DFT results

Compound  Symmetry  System  Theory  Remark  Result
MnFeSi4  P4/mmm  -  r2SCAN+DMFT at 600 K with a fixed double counting, paramagnetic, with an assumed rate for phonons  with mostly assumed scattering  electrical resistivity at 600 K from dynamical mean-field theory 121 micro-ohm cm; thermopower at 600 K from DMFT -6 uV/K
Mn2FeH5  #129  double counting: fixed, bands: r2scan, kelvin: 600  r2SCAN+DMFT at 600 K with a fixed double counting, paramagnetic, with an assumed rate for phonons  -  electrical resistivity at 600 K from dynamical mean-field theory 515 micro-ohm cm; thermopower S (DMFT, PM phase, 600 K) 26 uV/K
MnGe5Te6Se  #160  double counting: fixed, bands: r2scan, kelvin: 600  r2SCAN+DMFT at 600 K with a fixed double counting, paramagnetic, with an assumed rate for phonons  with mostly assumed scattering  electrical resistivity at 600 K from dynamical mean-field theory 194 micro-ohm cm; thermopower at 600 K from DMFT 23 uV/K
Fe9Te8  #225  double counting: fixed, bands: r2scan, kelvin: 600  r2SCAN+DMFT at 600 K with a fixed double counting, paramagnetic, with an assumed rate for phonons  -  electrical resistivity at 600 K from dynamical mean-field theory 367 micro-ohm cm; thermopower S (DMFT, PM phase, 600 K) -15 uV/K
TiTa4Fe6Sb5  #1  -  r2SCAN+DMFT at 600 K with a fixed double counting, paramagnetic, with an assumed rate for phonons  -  electrical resistivity at 600 K from dynamical mean-field theory 3286 micro-ohm cm
Ti2Co3Sn2  R3m  double counting: fixed, bands: r2scan, kelvin: 600  r2SCAN+DMFT at 600 K with a fixed double counting, paramagnetic, with an assumed rate for phonons  -  electrical resistivity at 600 K from dynamical mean-field theory 431 micro-ohm cm
MnFe3Ge6  #116  double counting: fixed, bands: r2scan, kelvin: 600  r2SCAN+DMFT at 600 K with a fixed double counting, paramagnetic, with an assumed rate for phonons  -  electrical resistivity at 600 K from dynamical mean-field theory 444 micro-ohm cm
LaCoGe  #189  double counting: fixed, bands: r2scan, kelvin: 600  r2SCAN+DMFT at 600 K with a fixed double counting, paramagnetic, with an assumed rate for phonons  -  electrical resistivity at 600 K from dynamical mean-field theory 336 micro-ohm cm; thermopower at 600 K from DMFT 0.0 uV/K
Co3NiB2  Pma2  double counting: fixed, bands: r2scan, kelvin: 600  r2SCAN+DMFT at 600 K with a fixed double counting, paramagnetic, with an assumed rate for phonons  -  electrical resistivity at 600 K from dynamical mean-field theory 71 micro-ohm cm
TmFe6Al6  #71  -  r2SCAN+DMFT at 600 K with a fixed double counting, paramagnetic, with an assumed rate for phonons  -  electrical resistivity at 600 K from dynamical mean-field theory 133 micro-ohm cm
MnCo2Al3  #164  double counting: fixed, bands: r2scan, kelvin: 600  r2SCAN+DMFT at 600 K with a fixed double counting, paramagnetic, with an assumed rate for phonons  -  electrical resistivity at 600 K from dynamical mean-field theory 125 micro-ohm cm
LiNi6O7  #148  double counting: following, bands: r2scan, kelvin: 600  r2SCAN+DMFT at 600 K, paramagnetic, with an assumed rate for phonons  -  electrical resistivity at 600 K from dynamical mean-field theory 359 micro-ohm cm